DFT results

Q: What does r²SCAN give for Zr<sub>2</sub>AsSe (space group P6<sub>3</sub>/mmc, no. 194)?
A: The volume is 20.7 Å³ per atom.

Q: What does r²SCAN give for wolframite-type MgWO4 (space group P2/c)?
A: The hole self-trapping energy is 0.72 eV and the depth of the self-trapped hole's level is 1.96 eV.

Task: estimate the a search for hops corrected in HSE06 (with a learned potential, which alone relaxed some or all structures) result for GdSiBO<sub>5</sub> (space group P2<sub>1</sub>/c, no. 14) (ion: Cu, by: interstitial, directions: 1).
Answer: migration barrier for interstitial Cu along the easiest path, by HSE06 3.57 eV

Q: What does r²SCAN give for LaInN<sub>2</sub> (space group Pnma, no. 62)?
A: The formation energy is -0.81 eV per atom.

Q: What does r²SCAN give for YSi<sub>2</sub> (space group Cmcm, no. 63)?
A: The shear modulus is 57 GPa and the Young's modulus is 141 GPa.

Task: estimate the r²SCAN result for TaCo<sub>4</sub>Al<sub>3</sub> (space group I4/mmm, no. 139).
Answer: formation energy -0.49 eV per atom

Q: What does r2SCAN+rVV10 give for MnZr3Se7 (space group P-3)?
A: The formation energy is -1.44 eV per atom.

Task: estimate the r²SCAN result for Hf<sub>4</sub>Co<sub>7</sub>Si<sub>4</sub> (space group P-43m, no. 215).
Answer: bulk modulus 194 GPa

Q: What does r²SCAN give for PdZnAl<sub>4</sub>As<sub>4</sub> (space group I-4, no. 82)?
A: The calculated band gap is 1.19 eV.

Q: What does r2SCAN+rVV10 give for silver at an interstitial site in In<sub>2</sub>Te<sub>2</sub>Se (space group Cc, no. 9) (remark: may include the filling of a band)?
A: The binding energy of one added Ag atom is -0.83 eV.

Task: estimate the r²SCAN result for ZnAl<sub>2</sub>SnN<sub>4</sub> (space group I-4, no. 82).
Answer: shear modulus 99 GPa and Young's modulus 252 GPa

Q: What does r²SCAN give for V<sub>4</sub>Re (space group I4/m, no. 87)?
A: The magnetic moment is 0.00 μB per atom.

Task: estimate the r²SCAN result for a neutral oxygen vacancy in Er<sub>2</sub>AgO<sub>4</sub> (space group Cmce, no. 64) (remark: 4f moments left out).
Answer: change of the net moment by a vacancy 0.00 μB

Q: What does r²SCAN give for V<sub>3</sub>W<sub>2</sub>Re<sub>2</sub>Os<sub>2</sub>Al (space group I4/mmm, no. 139)?
A: The bulk modulus is 299 GPa.

Q: What does r²SCAN give for Ti<sub>3</sub>TaO<sub>3</sub>N (space group P-62m, no. 189)?
A: The bulk modulus is 245 GPa.

Q: What does r²SCAN give for KLaO (space group P4/nmm, no. 129)?
A: The magnetic moment is 0.17 μB per atom.

Task: estimate the r²SCAN result for BeWN<sub>2</sub> (space group P6<sub>3</sub>mc, no. 186).
Answer: volume 8.9 Å³ per atom

Q: What does GGA-PBEsol give for Ta3AuC2Sb (space group P21/m)?
A: The volume is 14.8 Å³ per atom.

Q: What does HSE give for Mg2HgZnS4 (space group I-42m)?
A: The calculated least direct gap is 2.80 eV and the calculated band gap with spin-orbit coupling is 2.78 eV.

Q: What does r2SCAN+U give for MoTeO<sub>6</sub> (space group R-3, no. 148)?
A: The bulk modulus is 80 GPa.

Task: estimate the r²SCAN result for the (0001) surface of Na3Be2ZnP3 (space group P-62m).
Answer: ionization energy 1.83 eV

Task: estimate the r²SCAN result for BaGa<sub>4</sub>O<sub>7</sub> (space group P312, no. 149).
Answer: energy above competing phases 7 meV/atom

Q: What does r2SCAN+D4 give for ordered GeSe<sub>0.875</sub>S<sub>0.125</sub> (space group P-1, no. 2)?
A: The magnetic moment is 0.00 μB per atom.

Q: What does r²SCAN give for BiRuSe (space group P2<sub>1</sub>/c, no. 14)?
A: The magnetic moment is 0.00 μB per atom.

Q: What does r2SCAN+rVV10 give for PbPdO2 (space group Imma)?
A: The bulk modulus is 101 GPa.

Q: What does HSEsol give for Mg<sub>15</sub>BeGe<sub>16</sub>Sb<sub>31</sub>P (space group P1, no. 1)?
A: The magnetic moment is 0.00 μB per atom.

Q: What does HSE give for CaGaSiN<sub>3</sub> (space group Cc, no. 9)?
A: The calculated least direct gap is 4.92 eV and the calculated band gap with spin-orbit coupling is 4.80 eV.

Task: estimate the RPBE result for the (10-14) face of NiMnO<sub>2</sub> (space group R-3m, no. 166).
Answer: adsorption energy of O by RPBE 0.66 eV, adsorption energy of CO by RPBE -0.80 eV and adsorption energy of O less that of CO by RPBE 1.45 eV

Q: What does r²SCAN give for Ti<sub>7</sub>MoN<sub>8</sub> (space group Amm2, no. 38)?
A: The formation energy is -1.74 eV per atom.

Task: estimate the r²SCAN result for LiAlC (space group F-43m, no. 216).
Answer: density 2.61 g/cm³, energy above competing phases 30 meV/atom and cohesive energy 4.47 eV/atom

Q: What does r²SCAN give for Bi<sub>2</sub>W<sub>3</sub>O<sub>12</sub> (space group Pca2<sub>1</sub>, no. 29)?
A: The formation energy is -2.07 eV per atom.

Q: What does r²SCAN give for Cs<sub>2</sub>CuNbOTe<sub>3</sub> (space group P2<sub>1</sub>/c, no. 14)?
A: The formation energy is -1.20 eV per atom.